Computed values

- AuLaSi (Cmcm): HSE06 DOS within ~0.4 eV of EF 0.376 states/eV per atom
- W2Rh3Zn (P4/mmm), neutral Zn-on-Rh antisite (next to 4 Rh, 4 W and 4 Zn), 24-atom cell: SOGGA DOS within ~0.4 eV of EF 0.503 states/eV per atom
- ZnPd₅Se (P4/mmm), S(Se), 1 in 4: r²SCAN DOS within ~0.4 eV of EF 0.335 states/eV per atom
- Sn₈Cu₃Au₅ (P3m1), Nᵢ[0], 48-atom cell: r²SCAN DOS within ~0.4 eV of EF 0.340 states/eV per atom
- Cu₄Ag₅ (C2/m): r2SCAN+rVV10 DOS within ~0.4 eV of EF 0.287 states/eV per atom
- Th3P4-type La₃Se₄, Zr(La), 1 in 12: LDA DOS within ~0.4 eV of EF 0.486 states/eV per atom
- RhNiSi2 (P4mm), Co substituting for Ni, 25% Co: optPBE-vdW DOS within ~0.4 eV of EF 0.543 states/eV per atom
- GaZr₄GeC₂ (P6̄m2): r²SCAN DOS within ~0.4 eV of EF 0.323 states/eV per atom
- B2 PdCu (Pm-3m), Sn substituting for Cu, 1 in 16: r²SCAN DOS within ~0.4 eV of EF 0.524 states/eV per atom
- 4H-NbSe2 (P-6m2), Hf substituting for Nb (site 3 of 3), 1 in 12: rVV10 DOS within ~0.4 eV of EF 0.744 states/eV per atom
- TiTa2WN4 (P3m1), Sb substituting for Ta (site 2 of 2), 12.5% Sb: r²SCAN DOS within ~0.4 eV of EF 0.208 states/eV per atom
- Cu3Au-type SnPt₃, Pb(Sn), 1 in 8: PBEsol DOS within ~0.4 eV of EF 0.343 states/eV per atom